First-principles data

formula, system, method, remark, quadrupole coupling C_Q of ⁶⁷Zn [MHz]
amorphous InGaZnO4 with a low mass density of 4.75 g cm⁻³, "Zn atom (bonded to 4 O; 3.70 Å from the defect) at an O vacancy (charge +2; the missing O was bonded to 2 In and 2 Zn; nearest metals Zn at 1.9 Å, Zn at 2.3 Å, In at 2.3 Å, In at 3.0 Å and Zn at 3.3 Å)", HSE06 on r2SCAN geometries, such values missed their lab check; a learned potential made the glass; the structure isn't a minimum in HSE06; includes a lasting rearrangement of the glass, 24.6